Computed values

Crystal & System & Method & Remark & Result \\
\hline
interstitial oxygen in low-density amorphous InGaZnO$_4$ (5.24 g/cm³) & site geometry at q = 0: peroxide, O(1)–In 2.15, 2.43 Å, O(2)–In 2.15, 2.23 Å, E$_F$ = E$_C$, ½O$_2$ reference & HSE06 & a learned potential made the glass; not checked against measurements, and a related check on crystals missed; one site in one model & E$_{form}$, charge state 0 0.85 eV \\
adsorbed Mo(CH$_3$)Cl$_3$ on Mo(110) & - & r2SCAN+rVV10//rev-vdW-DF2 & the same calculation in rev-vdW-DF2 missed its lab check; a bond is so stretched that an adsorbate may be little more than its pieces & formation energy relative to Mo(s), CH$_4$(g), HCl(g) and H$_2$(g) -4.65 eV \\
TiH(NH) adsorbed on N/Ti-terminated TiN(100) & - & optB88-vdW//rev-vdW-DF2 & the same calculation in rev-vdW-DF2 missed its lab check & ΔE$_f$ (vs. Ti(s), NH$_3$(g), H$_2$(g)) -0.45 eV \\
F interstitial in amorphous In-Ga-Zn-O (In:Ga:Zn = 3:2:1) & site of a three-coordinate fluoride anion at charge -1, F bound to two Zn atoms at 2.00 and 2.40 Å and one In at 2.26 Å, Fermi energy at the conduction band edge, with respect to ½F$_2$ & HSE06 & a learned potential made the glass; not checked against measurements; one site in one model & E$_{form}$, charge state -1 -3.04 eV \\
cyclo-CCCH$_2$CH$_2$CH(O)CCHCH$_2$ adsorption structure on Ir(211) & - & optB88-vdW//rev-vdW-DF2 & the same calculation in rev-vdW-DF2 missed its lab check & reaction energy to form it from the gases H$_2$O, CH$_4$ and H$_2$ 6.99 eV \\
adsorbed CH$_2$C(C)CC(CH)CH$_2$ on Ru(10$\bar{1}$5) & - & rev-vdW-DF2 & this method missed its lab check & formation energy referenced to gas-phase CH$_4$ and H$_2$ 6.00 eV \\
atomic O adsorbed on Cu(111) & - & optB88-vdW//rev-vdW-DF2 & the same calculation in rev-vdW-DF2 missed its lab check & formation energy referenced to gas-phase H$_2$O and H$_2$ 0.60 eV \\
SiC on the mixed aluminum/scandium-terminated Al$_3$Sc (111) surface & - & optB88-vdW//rev-vdW-DF2 & the same calculation in rev-vdW-DF2 missed its lab check & reaction energy to form it from the gases CH$_4$, SiH$_4$ and H$_2$ 1.82 eV \\
AlH(Me-amd) adsorbed on Al/Rh-terminated RhAl(110) & Me-amd: N,N'-dimethylacetamidinate & optB88-vdW//rev-vdW-DF2 & the same calculation in rev-vdW-DF2 missed its lab check & formation energy relative to Al(s), CH$_4$(g), NH$_3$(g) and H$_2$(g) 0.97 eV \\
chain-C6 adsorbed on Rh(111) & chain-C6: a chain of bare carbon atoms & r2SCAN+rVV10//rev-vdW-DF2 & the same calculation in rev-vdW-DF2 missed its lab check; the slab's lower magnetic state isn't used & formation energy referenced to gas-phase CH$_4$ and H$_2$ 10.85 eV \\
Al(CH$_3$CH(CH$_2$)CH$_3$)Cl adspecies on (110)-oriented, aluminum-terminated Al$_3$Ta & - & rev-vdW-DF2 & this method missed its lab check & formation energy relative to Al(s), CH$_4$(g), HCl(g) and H$_2$(g) 0.31 eV \\
atomic H adsorbed on Si-terminated CoSi2(111) precovered with 2.0 Co(Cp) per nm² & in-plane cell area 1.49 nm² & r2SCAN+rVV10//rev-vdW-DF2 & the same calculation in rev-vdW-DF2 missed its lab check on clean surfaces & ΔE$_{form}$, H$_2$(g) reference -0.41 eV \\